Calculated properties

HSE06 hybrid DFT predicts that AuAgSn (space group P4/nmm, tetragonal) has a formation energy of -0.07 eV per atom.

DFT (PBEsol) predicts that InAl3P2As2 (space group Cm, monoclinic) has a formation energy of -0.42 eV per atom.

HSE06 hybrid DFT gives Ni10SiGe (space group P-1, triclinic) (remark: doubtful) a formation energy of -0.25 eV per atom.

r2SCAN meta-GGA gives SrCaPbSnO6 (space group Pc) a formation energy of -2.20 eV per atom.

vdW-DF-C09 predicts that YSi2NbO8 (space group I-4, tetragonal) (remark: doubtful: it includes the strain energy of another functional's geometry) has a formation energy of -3.11 eV per atom.

r2SCAN meta-GGA gives CdHg2Be2O5 (space group R3m) a formation energy of -1.22 eV per atom.

SevenNet-0 (machine-learned potential) gives Pb3SeO4I2 (space group Amm2, orthorhombic) a formation energy of -0.97 eV per atom.

PET-MAD-S 1.6 (machine-learned potential) predicts that ZnInGaTe2S2 (space group P1, triclinic) has a formation energy of -0.67 eV per atom.

r2SCAN+rVV10 gives LiAgAl2Se4 (space group I-42m, tetragonal) a formation energy of -0.96 eV per atom.

WC predicts that La2LuO3 (space group P-3m1) has a formation energy of -2.93 eV per atom.

r2SCAN+D3(BJ) gives TaNb6VSe4 (space group I4mm, tetragonal) a formation energy of -0.60 eV per atom.

PET-OMat-S (machine-learned potential) predicts that Sc2RuCo (space group Fm-3m) has a formation energy of -0.45 eV per atom.

MS-PBEl predicts that VIr2Ga (space group Fm-3m) has a formation energy of -0.42 eV per atom.

MACE-MPA-0 (machine-learned potential) gives Y2PdN2 (space group I4/mmm, tetragonal) a formation energy of -1.32 eV per atom.

DFT-LDA predicts that Ga2Al3P4As (space group Imm2, orthorhombic) has a formation energy of -0.49 eV per atom.

HSE06 hybrid DFT gives Ag2GeTeO6 (space group R3, rhombohedral) a formation energy of -0.92 eV per atom.

PET-OMat-S (machine-learned potential) predicts that IrNiIn4 (space group P4/mmm, tetragonal) has a formation energy of -0.15 eV per atom.

MS-PBEl predicts that Mo2CuAl9 (space group P312, trigonal) has a formation energy of -0.18 eV per atom.

r2SCAN+SOC predicts that ZrPd2Ag (space group I4/mmm, tetragonal) has a formation energy of -0.58 eV per atom.

r2SCAN meta-GGA predicts that PdSi2 (space group Pnnm) has a formation energy of -0.18 eV per atom.

HSE06 hybrid DFT predicts that ZnVO3 (space group Cmcm, orthorhombic) has a formation energy of -2.23 eV per atom.

TPSS gives NaBiTe2 (space group R-3m, rhombohedral) a formation energy of -0.59 eV per atom.

r2SCAN meta-GGA gives In3Ga2AlAs6 (space group Pmm2, orthorhombic) a formation energy of -0.43 eV per atom.

N12 gives Zn2SSe (space group I-42d, tetragonal) a formation energy of -0.70 eV per atom.

PET-OMAD-S (machine-learned potential) gives AgIn (space group Pmma) a formation energy of 0.00 eV per atom.

SCAN+rVV10 predicts that SbGa3N3As (space group P3m1) has a formation energy of 0.02 eV per atom.

PET-MAD-S 1.6 (machine-learned potential) predicts that Zr3AlC (space group Pm-3m, cubic) has a formation energy of -0.69 eV per atom.

HSE06 hybrid DFT predicts that Mo2IrAl9 (space group P312, trigonal) has a formation energy of -0.33 eV per atom.

DFT (PBEsol) gives tribarium diantimonide (space group P-3m1, trigonal) a formation energy of -1.05 eV per atom. Experimentally, Ba3Sb2 (phase not stated) has a formation enthalpy of -175 kcal/mol (298 K).

HSE06 hybrid DFT gives Hf2CN (space group I41/amd, tetragonal) (remark: doubtful: it includes the strain energy of another functional's geometry) a formation energy of -1.50 eV per atom.

SevenNet-0 (machine-learned potential) predicts that Lu6Al2O (space group Fm-3m, cubic) has a formation energy of -0.84 eV per atom.

r2SCAN meta-GGA predicts that ZrWO4 (space group Cmmm, orthorhombic) (remark: doubtful) has a formation energy of -2.65 eV per atom.